First-principles data

| Formula | Symmetry | Case | Theory | Remark | Surface energy γ [J/m²] | measured |
|---|---|---|---|---|---|---|
| (0001) Ti5P3 surface | P63/mcm | - | r²SCAN | - | 1.60 | - |
| (113) F surface | Cmce | - | r2SCAN+rVV10 | - | 0.12 | - |
| (12-32) Mg2Rh3Si surface | R-3m | - | r²SCAN | - | 1.71 | - |
| MnAl3 | P-6m2 | (11-21) surface | r²SCAN | - | 1.34 | - |
| Ca3Rh4Ge13 | Pm-3n | (211) surface | r²SCAN | - | 1.00 | - |
| Ti3GeO8 | C222 | (110) surface | r2SCAN+U | - | 1.05 | - |
| (100) Cu2SiS3 surface | Cmc21 | - | r2SCAN+rVV10 | - | 0.42 | - |
| (110) SrLaNiRuO6 surface | Pc | - | r²SCAN | may be polar | 1.47 | - |
| (011) Ti3IrN surface | Cmcm | - | GGA-PBEsol | - | 2.29 | - |
| (11-1) ordered HgGeAs1.5P0.5 surface | C2 | - | r²SCAN | - | 0.51 | - |
| (031) Bi2O2S surface | Pnnm | - | r²SCAN | - | 0.51 | - |
| (001) TaGaAl2 surface | I4/mmm | - | r²SCAN | - | 1.99 | - |
| (120) orthorhombic SiSe2 surface | Ibam | - | r2SCAN+rVV10 | - | 0.13 | - |
| (110) zinc blende InAs surface | F-43m | - | r2SCAN+rVV10 | - | 0.69 | surface energy 0.43 J/m² (single crystal, (110) face, indentation) |
| (11-20) CrS surface | P63/mmc | - | r²SCAN | - | 0.63 | - |
| Nd4ZnS3 | I4/mmm | (001) surface | r²SCAN | - | 0.74 | - |
| (301) Cs4InI5 surface | I4 | - | r2SCAN+rVV10 | perhaps lowered by a distortion | 0.20 | - |
| (01-12) Al2Zr5N3 surface | R-3m | - | r²SCAN | - | 1.63 | - |
| (011) LaIn2Br5 surface | Pnma | - | r²SCAN | - | 0.14 | - |
| ilmenite-type CuVO3 | R-3 | (20-25) surface | r²SCAN | - | 0.61 | - |
| (081) V5B6 surface | Cmmm | - | r²SCAN | - | 3.59 | - |
| (401) Ba2Ti6O13 surface | C2/m | - | r²SCAN | - | 0.91 | - |
| (100) SiClF3 surface | P21 | - | r2SCAN+rVV10 | - | 0.09 | - |
| (321) Ta2Si surface | I4/mcm | - | r²SCAN | - | 2.91 | - |